Simulation summary

non-crystalline In–Ga–Zn oxide with [In]:[Ga]:[Zn] = 2:2:1, O atom (neighbours Ga at 1.87 Å (which has 5 O), Zn at 1.94 Å (4 O), In at 2.19 Å (6 O)), defect-free, melt-quenched sample 4, broadened by 1 eV, energy scale aligned to the experimental peak of ZnO by LAK with a full core hole on r2SCAN geometries (remark: not checked against measurements; a learned potential made the glass) → O K-edge absorption intensity at the top of peak 1 of 2 (as a cross section) 0.81 Mb, O K-edge XANES peak height (absolute cross section, 2nd of 2 peaks) 0.75 Mb
InGaZnO4 in the amorphous phase, O atom (neighbours Ga at 1.85 Å (which has 4 O), Zn at 1.97 Å (5 O), In at 2.12 Å (5 O)), defect-free, melt-quenched sample 3, broadened by 1 eV, energy scale aligned to the experimental peak of ZnO by LAK with a full core hole on r2SCAN geometries (remark: not checked against measurements; a learned potential made the glass) → O K-edge absorption intensity at the top of peak 1 of 3 (as a cross section) 1.18 Mb, O K-edge XANES peak height (absolute cross section, 2nd of 3 peaks) 0.61 Mb, O K-edge XANES intensity at the top of peak 3 of 3 (as a cross section) 0.47 Mb